Simulation summary

| compound | case | theory | remark | IR intensity per cell with the field normal to the surface [km/mol] |
|---|---|---|---|---|
| amorphous SiO2 with 4.1 OH/nm² | band of the O-H stretch of weakly hydrogen-bonded OH bonded to Si (one mode per cell) at the reacting site before the step O-H* + (O)2MoCl3* → (O)3MoCl2* + HCl (earlier: MoCl5 binds at O-H and loses Cl as HCl, then the grafted group loses Cl as HCl to another O-H), cell area 1.5 nm² | DFT (PBEsol) | not checked against measurements; one small patch, and a learned potential made the glass | 63 |